Computed values

Compound  Symmetry  System  Theory  Remark  Result
rhombohedral In7CCl12  R-3  -  GGA-PBE  -  density of states within about 0.4 eV of the Fermi level 0.180 states/eV per atom
monoclinic Pt8Ge3Si5  Pm  +1% equibiaxial strain in (001), other strain components zero  rSCAN  -  density of states within about 0.4 eV of the Fermi level 0.257 states/eV per atom
trigonal ReW2O9  P-3m1  (0001) plane strained biaxially by +2.4%  GGA-PBEsol  -  density of states within about 0.4 eV of the Fermi level 0.144 states/eV per atom; energy relative to the unstrained cell 14.02 meV/atom; mean in-plane stress, positive in tension 6.985 GPa
hexagonal NbTaLi2N2Cl2  P-6m2  -  optB88-vdW  -  density of states within about 0.4 eV of the Fermi level 0.424 states/eV per atom
hexagonal Zr5HfN6  P-6m2  (10-10) plane strained biaxially by +2%  r²SCAN  -  density of states within about 0.4 eV of the Fermi level 0.285 states/eV per atom; energy relative to the unstrained cell 16.30 meV/atom; mean in-plane stress, positive in tension 10.69 GPa
orthorhombic Ir3WO8  Cmmm  -  GGA-PBE  -  density of states within about 0.4 eV of the Fermi level 0.439 states/eV per atom
rhombohedral Ni4Ti3  R-3  sheared by +1.12% between the [11-20] and [1-100] axes  GGA-PBEsol  -  density of states within about 0.4 eV of the Fermi level 0.895 states/eV per atom; energy relative to the unstrained cell 0.215 meV/atom; shear stress 0.459 GPa
trigonal Sn5Si3  P3m1  -  GGA-PBEsol  -  density of states within about 0.4 eV of the Fermi level 0.164 states/eV per atom
CsGa7  R-3m  +2% uniaxial strain along [0001]  LDA  -  density of states within about 0.4 eV of the Fermi level 0.207 states/eV per atom; energy relative to the unstrained cell 2.353 meV/atom; uniaxial stress, positive in tension 1.659 GPa
tetragonal lutetium tetraboride (LuB4)  P4/mbm  using the YB4 cell parameters  LDA  -  density of states within about 0.4 eV of the Fermi level 0.106 states/eV per atom
monoclinic Mo2SiGe3  Pm  external pressure of 5 GPa  TPSS  -  density of states within about 0.4 eV of the Fermi level 0.124 states/eV per atom
orthorhombic sodium nickel oxide (NaNiO2)  Cmcm  without spin polarization  LDA  doubtful: the average over energy may be far from the value at the Fermi level itself, and can even change the other way  density of states within about 0.4 eV of the Fermi level 0.680 states/eV per atom